formula & space group & case & functional & result \\
\hline
A15 Cr3Ge & - & Pd_Ge center, 25% Pd doping & DFT (LDA) & density of states within about 0.4 eV of the Fermi level 0.814 states/eV per atom \\
SnGe2Si4 & No. 5 & Al_Si center (site 2 of 8), sublattice concentration 1/16 & DFT-r2SCAN & lattice constant a 5.665 Å; lattice constant b 40.13 Å; lattice constant c 4.011 Å; mean distance from the doped site to its 4 nearest neighbours 2.465 Å; change in volume per atom 0.834 % \\